Simulation summary

ordered Si0.75Ge0.25O2 (Cmmm, #65) by MACE-MPA-0 (machine-learned potential) → energy of formation -2.52 eV/atom
Sc4In3N7 (C2/m, #12) by r²SCAN → mean electron mass 0.54 m_e
Pt4Ni4Ge3Si5 (Pm, #6) by GGA-PBEsol → density of states within about 0.4 eV of the Fermi level 0.286 states/eV per atom
LaFe3Sn2 (P6/mmm), -0.8% biaxial strain in the (0001) plane by GGA-PBE → density of states within about 0.2 eV of the Fermi level 0.991 states/eV per atom, spin polarisation near the Fermi level -19.95 %, largest spin moment on one atom 2.301 μB, energy relative to the unstrained cell 1.716 meV/atom, mean in-plane stress, positive in tension -1.482 GPa
yttrium orthoaluminate (YAlO3) (Imma, #74), (001) in-plane biaxial strain of +2% by LDA → mean electron mass 0.78 m_e
ordered Ga0.75Al0.25N (R-3m, #166), (0001) in-plane biaxial strain of -0.75% by PET-OMat-S (machine-learned potential) → energy relative to the unstrained cell 1.839 meV/atom, mean in-plane stress, positive in tension -4.208 GPa
WTi3S3Se5 (Pm, #6) by PBE+D3(BJ) → volume 19.7 Å³/atom
InGaAl2O6 (Cm) by GGA-PBEsol (remark: without LO-TO splitting) → top optical phonon 788 cm-1